First-principles data

Formula; Symmetry; Method; Remark; Energy of mixing from NpH2 and YH2 in the Fm-3m structure [meV/atom]
YNpH4; P4/mmm; r2SCAN+SOC; doubtful: it includes the strain energy of another functional's geometry; -11.55